{"formula": "hydroxylated α-cristobalite SiO2(101) with 4.9 single silanols per nm²", "case": "reaction O-Ni(C5H5)* + N2H4 → O-Ni(NHNH2)* + CpH (co-reactant's ligand exchange; following O-H* + NiCp2 → O-Ni(C5H5)* + CpH; the grafted Ni is bonded to one O of the surface), surface cell area 1.63 nm²", "xc": "HSE06-D3(BJ)//r2SCAN+rVV10", "remark": "not checked against measurements", "adsorption energy before reaction (negative if bound) [eV]": -1.18, "reaction energy (from the separated reactants to the separated products) [eV]": 0.56, "reaction energy (from the separated reactants to the adsorbed products, before desorption) [eV]": 0.56, "desorption energy of the gaseous product [eV]": 0.00}
{"formula": "Ge(100)-2×1 with both atoms of every dimer capped by a single H", "case": "reaction Ge-H* + SiH3(NiPr2) → Ge-NiPr2* + SiH4 (ligand's swap with surface hydrogen), surface cell area 1.28 nm²", "xc": "r2SCAN+rVV10", "remark": "not checked against measurements", "adsorption energy before reaction (negative if bound) [eV]": -0.48, "reaction energy (from the separated reactants to the separated products) [eV]": 0.50, "reaction energy (from the separated reactants to the separated products, at the best site found) [eV]": 0.12, "reaction energy (from the separated reactants to the adsorbed products, before desorption) [eV]": 0.25, "desorption energy of the gaseous product [eV]": 0.25}
{"formula": "bare β-Si3N4(10-10)", "case": "etch step COF2(g) → COF (on 1 N) + F (on 1 Si) (COF2 breaking its C-F bond), 1.32 nm² cell", "xc": "RPBE//r2SCAN+rVV10", "remark": "not checked against measurements", "adsorption energy before reaction (negative if bound) [eV]": -0.34, "reaction energy (from the separated reactants to the product) [eV]": -1.25}
{"formula": "(2×1)-reconstructed Si(100) surface with each dimer atom capped by a single H", "case": "etch step (*Si)2(*SiH)SiBr + Br2(g) → (*Si)(*SiH)SiBr2 + *SiBr (Br2 breaking the Si-Si back bond), 1.18 nm² supercell", "xc": "r2SCAN+rVV10", "remark": "not checked against measurements", "adsorption energy before reaction (negative if bound) [eV]": -0.37, "reaction energy (from the separated reactants to the product) [eV]": -0.86}